DFT-PBEsol run on wurtzite-type ZnO containing La at 4.17% of cation sites and charge-balancing cation vacancies at 2.08% of cation sites, unstressed single-domain crystal, disorder represented by a single Zn45La2O48 quasirandom cell (remark: not checked against measurements) finished: elastic constant C11 = 178 GPa, elastic constant C12 = 108 GPa, elastic constant C13 = 96 GPa, elastic constant C33 = 193 GPa, elastic constant C44 = 33 GPa
r²SCAN ΔSCF on r²SCAN+rVV10 geometries run on hydroxyl-terminated α-Al2O3(0001) at a bridging OH coverage of 15.3 nm⁻², O atom (bonded to H and C) of intact adsorbed CF3COOH, adsorbed at an areal density of 0.73/nm² (remark: not checked against measurements; partly dissociated, with a bond stretched by over 18%) finished: BE(O 1s) − BE(O 1s of O bonded to H and C in gaseous CF3COOH) = -4.21 eV, initial-state part of the O 1s shift (relative to O bonded to H and C in gaseous CF3COOH) = -2.55 eV, final-state (screening) part of the O 1s shift (relative to O bonded to H and C in gaseous CF3COOH) = -1.66 eV
DFT-r2SCAN run on amorphous phase of In-Ga-Zn-O with 10:1:1 cation stoichiometry, O atom (bonded to 3 In; 3.83 Å from the defect) at an O vacancy holding two H (charge 0; as two H on metals; the missing O was bonded to 3 In; nearest metals In at 1.7 Å, In at 2.3 Å, In at 2.3 Å, In at 3.1 Å and In at 3.6 Å) (remark: not checked against measurements; a learned potential made the glass; with the core hole its sign may differ) finished: O 1s XPS binding energy shift (initial-state approximation) referenced to the mean of all O sites in the defect-free film = 0.11 eV, ΔEB(O 1s, initial state) with respect to the same site in the defect-free cell = 0.23 eV
ωB97M-V//ωB97X-D3(BJ) run on gaseous FeO⁻, quartet, anion of: iron monoxide (remark: spin-contaminated) finished: electronic energy of the S = 5/2 state relative to the S = 3/2 state = 0.24 eV
rev-vdW-DF2 run on Si(111) with a full monolayer of atomic H in atop positions, ordered monolayer of the alkyne C10H18 (Si-H* + R-C≡CH → Si-CH=CHR*, R = octyl), molecular coverage 3.91 nm⁻², 2 per periodic cell (remark: not checked against measurements) finished: reaction energy per molecule relative to the uncoated surface and gas-phase molecules (negative = favorable) = -2.64 eV, energy change per unit area on reaction of the gas with the uncoated surface (negative if energy is released) = -10.3 eV/nm²
r²SCAN+rVV10 run on amorphous Si3N4 surface terminated with 4.3 NH2 and 4.3 NH per nm², etch step (*N)2SiF2 + HCl(g) → (*N)SiClF2 + *NH (HCl breaking the Si-N back bond; once the site has reacted with 1 HF; the site also has a dative bond to *NH), at the Si that starts bonded to F at 1.64, F at 1.68, N at 1.86, N at 1.96 and N at 1.97 Å, whose 1.86 Å bond breaks, 1.16 nm² cell (remark: its edge-sharing tetrahedra may be unusually reactive; one patch of a glass that a learned potential made; one site of one small amorphous model; other bonds change too; the surface is metastable, as it has a lower form) finished: calculated thin-slab band gap including surface states with the products adsorbed = 4.13 eV
DFT-r2SCAN run on H interstitial in amorphous In-Ga-Zn-O (In:Ga:Zn = 3:1:2), hydrogen forming a hydroxyl on oxygen bound to Zn, In and Ga at 1.99, 2.16 and 2.30 Å, closest other O 2.39 Å from H, charge state +1 (remark: a learned potential made the glass; this method's wavenumbers just missed their lab check) finished: calculated harmonic O-H stretch frequency = 3624 cm⁻¹, oxygen–hydrogen bond length = 0.973 Å, Bader atomic charge of H = 0.61 e
CCSD(T)//ωB97X-D3(BJ) run on gas-phase AsH3⁺ formation via e⁻ + BCl3(AsH3) → BCl3 + AsH3⁺ + 2e⁻ (remark: not checked against measurements) finished: reaction threshold energy from thermochemistry at 0 K = 9.63 eV
ωB97M-V without VV10//ωB97X-D3(BJ) run on gaseous CClBr2I, name: dibromochloroiodomethane finished: dipole moment = 0.40 D
r²SCAN-D4/SMD//B3LYP-D4 run on wet-etch step in which HF in water breaks the Si(OH)2-Si bond on a Si(100)-like edge of the H-capped Si10 cage, 1 M etchant, 3 more waters treated explicitly, associative channel (remark: this method missed its lab check; the change with temperature is unreliable; the vibrations don't confirm a saddle) finished: log10 of the Eyring rate constant per bond (s⁻¹) at 80 °C and 1 M etchant = 3.2
LDA on rescaled PBEsol geometries run on (501)-oriented Cu surface (Fm-3m), non-reconstructed, misoriented from the (100) plane (remark: not checked against measurements) finished: surface energy = 2.10 J/m^2 [experiment: Cu (Fm-3m): mean surface energy = 1.75 J/m² (in ultra high vacuum or helium)]
r²SCAN ΔSCF on r²SCAN+rVV10 geometries run on hydroxyl-covered wurtzite-type ZnO(0001) bearing 5.6 bridge-bonded OH groups per square nanometer, surface Zn atom (bonded to 3 O, and to Cl of the adsorbate; 1.3 Å below the adsorbate-free surface's top heavy atom) beside intact adsorbed MoO2Cl2, adsorbed at an areal density of 0.92/nm² (remark: its lab check passed, but had no case like this; the slab has an unscreened polarization field; partly dissociated, with a bond stretched by over 18%; a bond of the surface opens) finished: Zn 2p3/2 final-state shift vs. the substrate line = 0.06 eV
HISS run on interstitial O2 molecule in InGaZnO4 (amorphous, 270 K/ps cooling), at a site beside a void where it rests at charge 0 as a triplet O2 molecule, with O bonded to In at 2.60 Å, and O bonded to Zn at 2.37 Å (remark: a learned potential made the glass; not checked against measurements, and a related check on crystals missed; one site in one model) finished: charge-state transition level (0/2-) under the CBM = 1.30 eV, charge-state transition level (0/-) under the CBM = 1.56 eV, charge-state transition level (-/2-) under the CBM = 1.04 eV
DFT-r2SCAN run on Nb at the coincidence interface of Mo(110) with N-terminated TiN(111), substituting on the most compressed Mo site, one solute atom per 0.98 nm², matched at 14:13 surface cells, rotated by 0.8°, TiN strained by 0.2% and -2.7% (remark: not checked against measurements; an idealized interface, with no sites tried inside the TiN) finished: energy change on moving the solute from a substitutional site in bulk Mo to the segregation site = -0.64 eV
PBE0-D3(BJ)//ωB97X-D3(BJ) run on the gas-phase dissociation CoHF2 → CoHF + F (remark: not checked against measurements) finished: 0 K bond dissociation energy = 3.57 eV
HSE06 on r²SCAN geometries run on amorphous In-Ga-Zn oxide (In:Ga:Zn = 1:3:6), O atom (bonded to 4 Zn; 3.01 Å from the defect) at an O vacancy holding one H (charge -1; as H on metal; the missing O was bonded to 1 In, 1 Ga and 2 Zn; nearest metals Ga at 1.9 Å, Zn at 2.0 Å, Zn at 2.3 Å, In at 2.9 Å and Zn at 3.5 Å) (remark: such values missed their lab check; a learned potential made the glass; it may ionize in a larger cell; metals trap two of the electrons, and in HSE06 such forms are almost never as stable as charge +1) finished: NQCC C_Q for ¹⁷O = 1.08 MHz
optB88-vdW//rev-vdW-DF2 run on CH3NC(CH3)(O)NCH3 adsorbed on Ru(10-15) (remark: the same calculation in rev-vdW-DF2 missed its lab check) finished: reaction energy of formation from gaseous CH4, NH3, H2O and H2 = 2.43 eV
DFT-r2SCAN run on baddeleyite-type HfO2, O_i–Sn_Hf complex, q = 0, 3-coordinate O site, point group C1 finished: O-O bond distance at the defect site = 1.483 Å, total spin moment m_spin = 0 Bohr magnetons
DFT-r2SCAN run on nickel silicide Ni2Si (Pnma), H_i finished: Ω_rel (supercell size: 192 sites) = 2.8 Å³, minimum interatomic distance between the defect atom and Ni = 1.63 Å, Bader charge of the H defect atom = -0.26 e
HSE06 on r²SCAN geometries run on amorphous phase of In-Ga-Zn-O with 1:2:1 cation stoichiometry, Ga atom (with a share of the trapped electrons; neighbours O at 1.84, 1.92 and 1.94 Å; nearest metal Ga at 2.47 Å; 1.61 Å from the defect) at an O vacancy (charge 0; the missing O was bonded to 3 Ga; nearest metals Ga at 1.6 Å, Ga at 1.6 Å, Ga at 2.4 Å, Ga at 3.2 Å and Zn at 3.4 Å) (remark: such values missed their lab check; a learned potential made the glass; the sign means little, as η is near 1) finished: ⁷¹Ga QCC (C_Q) = -19.6 MHz, quadrupolar asymmetry parameter ηQ = 0.89
DFT-HSE06 run on ordered Ge0.25Si0.75 (P-4m2), Ru_Ge, ordered alloy, chemical potentials referenced to the elemental phases (remark: a hybrid suits this metal reservoir poorly; not checked against measurements) finished: defect formation enthalpy with the Fermi energy at midgap = 0.80 eV, most stable charge state with the Fermi level at midgap = 0.00 e, E_form at the VBM (q = 0) = 0.80 eV
DFT-PBEsol run on (111)-oriented SrTiO3/CaHfO3 perovskite superlattice, 3 and 1 cation planes in turn, stress-free, space group R3, pseudocubic axes a ≤ b ≤ c (remark: not checked against measurements) finished: unit cell parameter a = 3.926 Å, lattice parameter b = 3.926 Å, cell length c = 3.927 Å, cell volume divided by the number of formula units = 60.54 Å³, average cation–anion–cation bond angle between linked octahedra = 162.3 deg, largest absolute difference between a cell angle and 90° = 0.2 deg
DFT-HSE06 run on V_O in a TaN(001)/a-Al2O3/TaN(001) stack, in amorphous Al2O3, 8.8 Å from the outermost electrode layer at interface 2, site with 3 Al nearest neighbours, areal density 8.0×10¹³ cm⁻² (remark: one site in one model; includes another atom's leaving its site; unstable Bader basins) finished: electrons donated by the defect to the electrode (Bader) = -0.05
DFT-r2SCAN run on amorphous Ga2O3, Ga atom (bonded to 4 O and 1 H; to 4 O without the defect; 1.93 Å from the defect) at an O vacancy holding one H (charge -1; as H on metal; the missing O was bonded to 3 Ga; nearest metals Ga at 1.3 Å, Ga at 1.8 Å, Ga at 2.5 Å, Ga at 3.0 Å and Ga at 3.1 Å) (remark: not checked against measurements; a learned potential made the glass; metals trap two of the electrons, and in HSE06 such forms are almost never as stable as charge +1; without the cell's charged background, about 0.2 eV higher per unit of positive charge; with the core hole its sign may differ) finished: Ga 1s XPS binding energy shift (initial-state approximation) referenced to the mean of all Ga sites in the defect-free film = 0.28 eV, ΔEB(Ga 1s, initial state) with respect to the same site in the defect-free cell = 0.01 eV